Simulation summary

At the r²SCAN level, Ga in an interstitial position in TiN [#225] shows a net Bader charge of gallium of 1.32 e, a Ga site moment, m(Ga) of 0 Bohr magnetons, a relaxation volume of 20.9 Å³, a minimum Ga-N distance of 1.87 Å and a minimum Ga-Ti distance of 2.28 Å. According to r²SCAN, amorphous Ta39Al14N47 with one added Ga atom (relaxed from the largest voids, site-averaged) (remark: a learned potential made the glass) has an electrons lost by Ga at the lowest-barrier hop's transition state (Bader analysis) of 0.13 e, a Bader atomic volume of Ga at the saddle point of the lowest-barrier jump of 15.5 Å³, a Ga magmom at the transition state of the easiest hop of 0 Bohr magnetons and a d_min(Ga–X), X = any atom, at the lowest-energy-barrier saddle point of 2.10 Å. According to r²SCAN, Ga diffusing by the vacancy mechanism in Ti3SiC2 [#194] (occupying the Si lattice site, associated with a missing Si atom) has a Bader charge of Ga in the lowest-energy configuration of -0.78 e, a μ(Ga) in the lowest-energy state of 0 Bohr magnetons, a relaxation volume in the lowest-energy state of 2.9 Å³, a shortest Ga–Ti interatomic distance in the most stable configuration of 2.72 Å and a shortest Ga–Si interatomic distance in the most stable configuration of 2.98 Å. At the r²SCAN level, a Ga-on-Ti substitution in RuTi [#221] shows a net Bader charge of gallium of 0.25 e, a Ga site moment, m(Ga) of 0 Bohr magnetons, a relaxation volume of -2.0 Å³, a minimum Ga-Ru distance of 2.67 Å and a minimum Ga-Ti distance of 3.02 Å. According to r²SCAN, C on O's site next to Sn on Ga's site in beta-Ga2O3 [C2/m] (charge -1, on the O site with 4 Ga at 1.87 to 2.07 Å and the Ga site with 6 O at 1.94 to 2.07 Å, atom: Ga with 1 C at 1.93 Å and 5 O at 1.93 to 2.43 Å, 1.9 Å from the defect) has a Ga Bader charge q (ground state) of 1.77 e and a defect-induced change in the Bader charge on gallium of -0.23 e. According to r²SCAN on r²SCAN+rVV10 geometries, a Ga atom (in C2H7GaN; bonded to N and C, and to 2 O of the surface) of the adsorbed product of the step O-GaEt2* + NH3 → O-GaEt(NH2)* + C2H6 (earlier: GaEt3 binds at O-H and loses Et as C2H6) on α-cristobalite SiO2(101) with 4.9 single silanols per nm² (coverage 0.61 per nm²) (remark: the product may have lower forms) has a ground-state QTAIM charge of Ga of 1.60 e, a final-state partial charge on Ga from Bader analysis, including the charge of the core hole of 1.93 e and an increase in the adsorbate's Bader electron population with the core hole (an overestimate of the charge transfer) of 0.25. At the r²SCAN level, Ga diffusing by the vacancy mechanism in TiTaN2 [#141] (ordered compound, not a random alloy, X_N–V_N pair (X = migrating atom)) shows a q_Bader(Ga) at the transition state of -1.21 e, a μ(Ga) at the transition state of 0 Bohr magnetons, a relaxation volume ΔV_rel at the transition state of 15.5 Å³, a closest Ga-Ti contact in the saddle-point configuration of 2.32 Å, a closest Ga-Ta contact in the saddle-point configuration of 2.37 Å and a closest Ga-N contact in the saddle-point configuration of 2.92 Å. At the r²SCAN level, Ir on Ga's site in CuAu-I ordered InGaAs2 [P-4m2] (In and Ga in alternate (001) planes (the real alloy is mostly random), charge +2, atom: Ga with 4 As at 2.46 to 2.56 Å, 4.2 Å from the defect) shows a Ga Bader charge q (ground state) of 0.66 e and a defect-induced change in the Bader charge on gallium of -0.02 e. At the r²SCAN level, a defect pair of a Zn-on-In substitution and a Ga-on-In substitution in bixbyite In2O3 (charge -1, on the In site with 6 O at 2.18 Å and the In site with 6 O at 2.13 to 2.23 Å, atom: Ga with 6 O at 1.99 to 2.10 Å, part of the defect) shows a Ga Bader charge q (ground state) of 1.96 e. At the r²SCAN (VASP) level, gallium on a gold site at a coherent twin boundary (CTB) on (111) in Au [#225] shows a net atomic charge of Ga from Bader analysis, site nearest the fault plane of 0.7 e, a distance from Ga on the site closest to the fault plane to its nearest Au neighbor of 2.893 Å, an off-site shift Δr(Ga) at the site closest to the fault of 0.00 Å, a Bader charge on Ga in the bulk-like region far from the fault of 0.7 e, a d_min(Ga–Au) far from the fault of 2.883 Å and a Ga off-site displacement (far from the fault plane) of 0.01 Å. According to r²SCAN, Ga in an interstitial position in Ta4N3 [#139] (defect rock salt, vacancies ordered) has a net Bader charge of gallium of -1.03 e, a Ga site moment, m(Ga) of 0 Bohr magnetons, a relaxation volume of 14.2 Å³ and a minimum Ga-Ta distance of 2.35 Å. At the r²SCAN level, an extra Ga atom in amorphous LaAlO3 (charge +3, mean over cells) (remark: a learned potential made the glass) shows a Bader net charge qB of Ga at the top of the migration barrier of 1.85 e, a saddle-point net spin moment for migration of 0.0 Bohr magnetons, a dNN(Ga) at the migration transition state of 1.79 Å and a deformation energy of the glass at the diffusion transition state of 8.21 eV. At the r²SCAN level, a defect pair of an O-on-P substitution and an O-on-P substitution in zinc-blende GaP (q = -2) shows a Q_Ga (Bader, single atom at r = 1.9 Å from the defect centre) of 0.82 e, a Q_Ga (Bader, single atom at r = 2.1 Å from the defect centre) of 1.24 e, a Q_Ga (Bader, single atom at r = 2.4 Å from the defect centre) of 0.85 e, a Q_Ga (Bader, single atom at r = 2.9 Å from the defect centre) of 0.50 e, a Q_Ga (Bader, single atom at r = 3.0 Å from the defect centre) of 1.03 e and a Q_P (Bader, single atom at r = 3.1 Å from the defect centre) of -0.81 e. At the r²SCAN on r²SCAN+rVV10 geometries level, a surface Ga atom (bonded to 3 N, and to N of the adsorbate; 0.1 Å below the adsorbate-free surface's top heavy atom) beside reacted NF3 (split into N2 (with N from the slab, on Ga) and 3 × F (on Ga)) on clean (10-10)-oriented GaN surface (coverage 1.01 × 10¹⁴ cm⁻²) (remark: other products may be lower) shows a ground-state QTAIM charge of Ga of 1.62 e and a final-state partial charge on Ga from Bader analysis, including the charge of the core hole of 1.90 e. At the r²SCAN level, Ga diffusing by the vacancy mechanism in Re [#194] (occupying the Re lattice site, associated with a missing Re atom) shows a q_Bader(Ga) at the transition state of 0.14 e, a μ(Ga) at the transition state of 0 Bohr magnetons, a relaxation volume ΔV_rel at the transition state of -3.6 Å³ and a closest Ga-Re contact in the saddle-point configuration of 2.59 Å. According to r²SCAN, an extra Ga atom in amorphous Cu50Ta50 (relaxed from the largest voids, mean over sites) (remark: a learned potential made the glass) has an electrons lost by Ga at the lowest-barrier hop's transition state (Bader analysis) of -0.22 e, a Bader atomic volume of Ga at the saddle point of the lowest-barrier jump of 14.7 Å³, a Ga magmom at the transition state of the easiest hop of 0 Bohr magnetons and a d_min(Ga–X), X = any atom, at the lowest-energy-barrier saddle point of 2.27 Å. At the r²SCAN level, Ga diffusing by the vacancy mechanism in Ti2CN [#141] (ordered compound, not a random alloy, X_Ti–V_Ti pair (X = migrating atom)) shows a q_Bader(Ga) at the transition state of 1.39 e, a μ(Ga) at the transition state of 0 Bohr magnetons, a relaxation volume ΔV_rel at the transition state of 6.1 Å³, a closest Ga-C contact in the saddle-point configuration of 1.96 Å, a closest Ga-N contact in the saddle-point configuration of 2.08 Å and a closest Ga-Ti contact in the saddle-point configuration of 2.51 Å. At the r²SCAN on r²SCAN+rVV10 geometries level, a Ga atom (bonded to 3 C, and to 3 W of the surface) of intact adsorbed GaMe3 on bare W(110) (coverage 0.88 per nm²) (remark: at best metastable, as a reacted form is lower) shows a ground-state QTAIM charge of Ga of 0.80 e, a final-state partial charge on Ga from Bader analysis, including the charge of the core hole of 0.87 e and an increase in the adsorbate's Bader electron population with the core hole (an overestimate of the charge transfer) of 0.83. At the r²SCAN level, a Ga-on-Mo substitution in MoP [#187] shows a net Bader charge of gallium of 0.81 e, a Ga site moment, m(Ga) of 0 Bohr magnetons, a relaxation volume of 4.6 Å³, a minimum Ga-P distance of 2.52 Å and a minimum Ga-Mo distance of 3.18 Å. At the r²SCAN level, a defect pair of a Si-on-As substitution and a Se-on-As substitution in zinc-blende GaAs [#216] (charge 0, atom: Ga with 1 Si at 2.37 Å, 2 As at 2.45 Å and 1 Se at 2.60 Å, 2.4 Å from the defect) shows a Ga Bader charge q (ground state) of 0.51 e and a defect-induced change in the Bader charge on gallium of -0.16 e.